DFT results

compound & symmetry & functional & mixing energy relative to CaS and MgS in the Fm-3m structure [meV per atom] \\
\hline
tetragonal CaMgS$_2$ & No. 123 & PET-MAD-S 1.6 (machine-learned potential) & 76.54 \\